Simulation summary

With AM05, we obtain for KScCo2O6 (P4/mmm) (remark: doubtful: it includes the strain energy of another functional's geometry) a formation energy of -1.50 eV/atom.